Computed values

elementary step Al(Me-amd)(C2H5)2* → Al(C2H5)2* + Me-amd* on the Al/Sc-terminated Al3Sc (111) facet, Me-amd: N,N'-dimethylacetamidinate
functional: r2SCAN+rVV10//rev-vdW-DF2
remark: this method puts whole depositions too far uphill
reaction energy (each species adsorbed separately): -0.33 eV

surface reaction CCHCHCHCHO(ads) + O(ads) → CCHCHCHCO(ads) + OH(ads) on Ni(111)
functional: r2SCAN+rVV10//rev-vdW-DF2
remark: not checked against measurements
reaction energy (each species adsorbed separately): -0.16 eV

the reaction C2H5* → CH3* + CH2* on Si-terminated PtSi(011) (axes b < a < c)
functional: rev-vdW-DF2
remark: not checked against measurements
reaction energy (each species adsorbed separately): 0.33 eV

hydroxylated rutile SnO2(110) with 4.7 terminal OH and 4.7 bridging OH per nm², reaction O-H* + O-Sn(NMe2)3* → (O)2Sn(NMe2)2* + HNMe2 (later ligand exchange; following O-H* + Sn(NMe2)4 → O-Sn(NMe2)3* + HNMe2; the grafted Sn is bonded to one O and one OH of the surface), cell cross-section 1.29 nm² parallel to the surface
functional: HSE06-D3(BJ)//r2SCAN+rVV10
remark: not checked against measurements; other bonds change too; sensitive to the slab's thickness
reaction energy (to the separated products): 0.68 eV
reaction energy (to the adsorbed products, before desorption): -0.14 eV
desorption energy of the gaseous product: 0.82 eV

bare W(110) slab, reaction MoO2Cl2 → MoO2Cl* + Cl* at a full inhibitor layer of bis(dimethylamino)dimethylsilane (bound by SiMe2(NMe2)2 → SiC4H12N* + C2H6N*; 1.3 per nm²), less one molecule per cell,, cell footprint 1.48 nm²
functional: optB88-vdW//r2SCAN+rVV10
remark: not checked against measurements
reaction energy (from the separated reactants to the adsorbed products): -4.91 eV

Si(111) covered by 1 ML H (one per top Si atom), etch step (*Si)SiBr3 → *SiBr + SiBr2(g) (SiBr2 leaving), simulation cell with a 1.15 nm² cross-section parallel to the surface
functional: r2SCAN+rVV10
remark: not checked against measurements
reaction energy (to the adsorbed products, before desorption): 1.46 eV

SiHN(C(CH3)(NCH3))(CH3)* + H* formation from SiH2N(C(CH3)(NCH3))(CH3)* on a (0001)-oriented Ru surface
functional: r2SCAN+rVV10//rev-vdW-DF2
remark: not checked against measurements
reaction energy (each species adsorbed separately): -0.12 eV

the reaction P2* → 2 P* on Si-terminated tetragonal WSi2(112)
functional: r2SCAN+rVV10//rev-vdW-DF2
remark: not checked against measurements; the surface itself rearranges
reaction energy (each species adsorbed separately): -0.33 eV

surface reaction SiF3I(ads) → SiF3(ads) + I(ads) on C49-TiSi2(021) with Si termination (lattice parameters a < c < b)
functional: rev-vdW-DF2
remark: not checked against measurements
reaction energy (each species adsorbed separately): -1.42 eV

amorphous SiO2 with 4.1 OH per 100 Å² of surface, reaction [C2F3O2]* + Ru(EtCp)2 → EtCp* + [C2F3O2]Ru(EtCp) (Ru(EtCp)2 = bis(ethylcyclopentadienyl)ruthenium) at a full inhibitor layer of CF3COOH (bound by CF3COOH + OH* → C2O2F3* + H2O; 3.4 per nm²), cell footprint 1.45 nm²
functional: optB88-vdW//r2SCAN+rVV10
remark: not checked against measurements; one patch of a glass that a learned potential made; the slab has a lower form
reaction energy (from the separated reactants to the adsorbed products): 1.49 eV
reaction energy (from the separated reactants to the separated products): 2.21 eV

the reaction CH3CH(CH2)CH3* → CH3C(CH2)CH3* + H* on Al-terminated θ-CuAl2(001)
functional: optB88-vdW//rev-vdW-DF2
remark: not checked against measurements
reaction energy (each species adsorbed separately): 0.22 eV

reaction cyclo[CH2CH2CH2CH2CH]* → cyclo[CH2CH2CH2CHCH]* + H* on Si-terminated hexagonal MoSi2(10-11)
functional: rev-vdW-DF2
remark: not checked against measurements
reaction energy (each species adsorbed separately): -0.23 eV

dissociation of adsorbed SiHF2 into adsorbed SiF2 and H on Ni/Si-terminated NiSi(010) (b < a < c setting)
functional: r2SCAN+rVV10//rev-vdW-DF2
remark: not checked against measurements
reaction energy (each species adsorbed separately): -0.54 eV

AlHI2* → AlHI* + I* on Cu(111)
functional: r2SCAN+rVV10//rev-vdW-DF2
remark: this method puts whole depositions too far uphill; an adsorbate has partly split
reaction energy (each species adsorbed separately): -0.04 eV

amorphous HfO2 with 6.7 OH per 100 Å² of surface, reaction Hf(NMe2)4 → HfC8H24N4(H)* (in which the surface's O-H bond parts, with what it took from the surface in brackets; Hf(NMe2)4 = tetrakis(dimethylamido)hafnium) at a full inhibitor layer of ethanol (bound by EtOH + OH* → C2H5O* + H2O; 5.9 per nm²), less one molecule per cell,, cell footprint 1.19 nm²
functional: HSE06-D3(BJ)//r2SCAN+rVV10
remark: not checked against measurements; a product has no bond to the surface, and might desorb; one patch of a glass that a learned potential made
reaction energy (from the separated reactants to the adsorbed products): -0.23 eV

a-WO3 surface (4.1 OH nm⁻²) representing the native oxide of tungsten, reaction O-H* + Ru(EtCp)2 → O-Ru(EtCp)* + EtCpH (Ru(EtCp)2 = bis(ethylcyclopentadienyl)ruthenium) at a full inhibitor layer of (dimethylamino)trimethylsilane (bound by SiMe3(NMe2) + H* → SiC3H9* + C2H7N; 2.7 per nm²), cell footprint 1.46 nm²
functional: r2SCAN+rVV10
remark: not checked against measurements; one patch of a glass that a learned potential made
reaction energy (from the separated reactants to the adsorbed products): 2.40 eV
reaction energy (from the separated reactants to the separated products): 3.22 eV

surface reaction CCHCHCHC(ads) + O(ads) → CCHCHCC(ads) + OH(ads) on Mo(110)
functional: rev-vdW-DF2
remark: not checked against measurements
reaction energy (each species adsorbed separately): 0.72 eV

AlN(0001) slab in which three of every four top aluminum atoms carry NH2 and the fourth carries NH3, reaction N-H* + Mo(NMe2)4 → N-Mo(NMe2)3* + HNMe2 (Mo(NMe2)4 = tetrakis(dimethylamido)molybdenum), cell footprint 1.00 nm²
functional: optB88-vdW//r2SCAN+rVV10
remark: not checked against measurements; a structure isn't fully relaxed; the polar slab has an unscreened field
reaction energy (from the separated reactants to the separated products): -0.31 eV

amorphous Si3N4, reaction Si-N + NH3 → Si-NH2 + H-N of one molecule with one Si-N bond, at one 1.74 Å bond picked as typical, with the attacked Si bonded to 4 N, and the leaving N to 3 Si at angles of 109° and 130° to the bond
functional: r2SCAN+rVV10
remark: this method missed its lab check on reaction energies; a learned potential made the glass; other bonds change too; the attacked bond doesn't fully break
reaction energy (from the free gas and the empty glass, negative if favourable): 1.57 eV

surface reaction Cp_ad → cyclo[CCHCHCHCH]_ad + H_ad on IrAl(110) terminated by Al and Ir
functional: optB88-vdW//rev-vdW-DF2
remark: not checked against measurements
reaction energy (each species adsorbed separately): 0.37 eV

Hf(NH)Cl3* → Hf(HCl)NCl2* on Hf/N-terminated HfN(100)
functional: rev-vdW-DF2
remark: this method puts whole depositions too far uphill
reaction energy (each species adsorbed separately): 3.13 eV

bare a-InGaZnO4, etch step HCl(g) → Cl (on 2 Zn) + H (on 1 O) (HCl splitting its H-Cl bond, starting over In and O), simulation cell with a 1.16 nm² cross-section parallel to the surface
functional: rev-vdW-DF2//r2SCAN+rVV10
remark: not checked against measurements; one patch of a glass that a learned potential made
reaction energy (from the separated reactants to the product): -2.28 eV

hydroxylated ZrO2(-111) in the monoclinic phase, with 4.5 bridging OH/nm², reaction MoCl5 → MoCl4* + Cl* at a full inhibitor layer of butylphosphonic acid (bound by BuPO3H2 + OH* → PC4H10O3* + H2O; 4.5 per nm²), less one molecule per cell,, cell footprint 1.33 nm²
functional: r2SCAN+rVV10
remark: not checked against measurements; a product has no bond to the surface, and might desorb; a surface atom is drawn up, over an unknown barrier; the reference layer relaxed to a lower form
reaction energy (from the separated reactants to the adsorbed products): -1.60 eV

the reaction AlH(CH3)2I* + TiI3* → Ti(CH3)I3* + AlH(CH3)I* on Al-terminated γ-TiAl(110)
functional: r2SCAN+rVV10//rev-vdW-DF2
remark: this method puts whole depositions too far uphill; an adsorbate has partly split; the slab's lower magnetic state isn't used
reaction energy (each species adsorbed separately): -0.24 eV

the reaction N(CH3)2* + NH3* → HN(CH3)2* + NH2* on Mo/N-terminated β-Mo2N(001)
functional: RPBE//rev-vdW-DF2
remark: not checked against measurements; the program warned about an electronic state
reaction energy (each species adsorbed separately): -0.23 eV

amorphous La2Si2O7, reaction Si-O + H2O → Si-OH + H-O of one molecule with one Si-O bond, lowest found in a search over such bonds
functional: r2SCAN on r2SCAN+rVV10 geometries
remark: the same calculation in r2SCAN+rVV10 missed its lab check on reaction energies; a learned potential made the glass; the search is unsure in glasses with a metal
reaction energy (from the free gas and the empty glass, negative if favourable): -1.13 eV

elementary step NH3* + F* ⟶ NH2* + HF* on Ni-terminated δ-phase Ni2Si(100) (axes b < a < c)
functional: r2SCAN+rVV10//rev-vdW-DF2
remark: not checked against measurements
reaction energy (each species adsorbed separately): 0.95 eV

otherwise H-covered Si(001)-2×1, reaction Cl* + H* → HCl(g) (recombinative desorption) at the two atoms of one dimer (Ge-Cl and Ge-H), 2.36 nm² cell
functional: ωB97M-V//r2SCAN+rVV10 with a CCSD(T) cluster correction
remark: not checked against measurements
reaction energy (to the separated products): 2.19 eV
reaction energy (to the adsorbed products, before desorption): 1.98 eV
desorption energy of the gaseous product: 0.21 eV

amorphous TiO2 with 4.1 OH per 100 Å² of surface, reaction HfCpCl3 → Hf(C5H5)Cl2* + Cl* (HfCpCl3 = trichloro(cyclopentadienyl)hafnium), cell footprint 1.46 nm²
functional: HSE06-D3(BJ)//r2SCAN+rVV10
remark: not checked against measurements; one patch of a glass that a learned potential made; the product is barely a minimum
reaction energy (from the separated reactants to the adsorbed products): -1.70 eV

reaction TiCp(NH)Cl3* → TiCp(NH)Cl2* + Cl* on N/Ti-terminated TiN(100)
functional: RPBE//rev-vdW-DF2
remark: this method puts whole depositions too far uphill
reaction energy (each species adsorbed separately): -0.27 eV

elementary step CH3CH(CH3)NH2* + * → CH3CH(CH3)NH* + H* on CoSi2(111) with Si termination
functional: rev-vdW-DF2
remark: not checked against measurements
reaction energy (each species adsorbed separately): -0.30 eV

CH2CHOH* → CH2COH* + H* on Rh(111)
functional: rev-vdW-DF2
remark: not checked against measurements
reaction energy (each species adsorbed separately): -0.26 eV